Q: What does HSE give for Ga on Al's site next to a vacancy of Al in theta-Al2O3 (space group C2/m) (charge -2, spin 1/2, on the Al site with 4 O at a mean 1.77 Å and the Al site with 4 O at a mean 1.77 Å, about C1 symmetry, nucleus: O with 2 Al at 1.89 to 1.90 Å, with the most spin)?
A: The ¹⁷O A-tensor eigenvalue of smallest magnitude is 85.1 MHz, the oxygen-17 hyperfine interaction tensor eigenvalue with the middle absolute value is 86.2 MHz, the largest-magnitude principal value of the ¹⁷O hyperfine tensor is -315 MHz and the core spin-polarisation contribution to A_iso(¹⁷O) is 112 MHz.

Q: What does HSE give for a tin atom occupying a zirconium lattice site (SnZr) in monoclinic ZrO2 (charge -1, spin 1/2, about C1 symmetry, nucleus: O with 2 Zr at 2.01 to 2.12 Å and 1 Sn at 2.07 Å, 2.07 Å from the atom with the most spin) (remark: this charge is never the stable one)?
A: The ¹⁷O A-tensor eigenvalue of smallest magnitude is -54.4 MHz, the oxygen-17 hyperfine interaction tensor eigenvalue with the middle absolute value is -54.5 MHz, the largest-magnitude principal value of the ¹⁷O hyperfine tensor is -82.3 MHz and the core spin-polarisation contribution to A_iso(¹⁷O) is 6.80 MHz.

Q: What does HSE give for Tc incorporated on the Hf sublattice in m-hafnium(IV) oxide (charge -2, spin 1/2, about C1 symmetry, nucleus: O with 3 Hf at 2.08 to 2.23 Å and 1 Tc at 2.27 Å, 2.27 Å from the atom with the most spin)?
A: The ¹⁷O A-tensor eigenvalue of smallest magnitude is -5.70 MHz, the oxygen-17 hyperfine interaction tensor eigenvalue with the middle absolute value is -6.59 MHz, the largest-magnitude principal value of the ¹⁷O hyperfine tensor is -13.7 MHz and the core spin-polarisation contribution to A_iso(¹⁷O) is 1.01 MHz.